Computed values

HfSbTe [Immm], (100) surface, 3.8 Å film
functional: DFT (r2SCAN)
ionization energy: 4.53 eV

ordered Hg0.6Zn0.4Te [#5], (100)-oriented surface, slab thickness = 15.0 Å
functional: HISS
ionization energy: 6.00 eV

RhAsTe [#14], (010)-oriented surface, slab thickness = 12.3 Å
functional: DFT (r2SCAN)
ionization energy: 4.92 eV

Ag5F3Br2 [#12], (100)-oriented surface, slab thickness = 20.6 Å
functional: DFT (r2SCAN)
ionization energy: 5.78 eV

RbBr2Cl [#8], (010)-oriented surface, slab thickness = 7.7 Å
functional: hybrid DFT (HSE06)
ionization energy: 6.68 eV

Ag2TeS [Cmc21], (100) surface, 4.4 Å film
functional: r2SCAN+rVV10
ionization energy: 5.16 eV

Ga2AlSb3 [#36], (100)-oriented surface, slab thickness = 6.5 Å
functional: r2SCAN+D3(BJ)-ATM
ionization energy: 5.22 eV

Sn3Se4 [#12], (110)-oriented surface, slab thickness = 7.6 Å
functional: MS-B86bl
ionization energy: 4.98 eV

NaMg2InSe4 [I-42m], (100) surface, 6.2 Å film
functional: BEEF-vdW
ionization energy: 5.60 eV

AsSe2 [C2/m], sheet, 2 layers
functional: rVV10
ionization energy: 5.19 eV

ordered Mg0.2Cd0.8S0.6Te0.4 [#119], (100)-oriented surface, slab thickness = 4.3 Å
functional: DFT (r2SCAN)
ionization energy: 5.70 eV

LaY3S6 [P21/m], (010) surface, 4.0 Å film
functional: DFT (r2SCAN)
ionization energy: 6.39 eV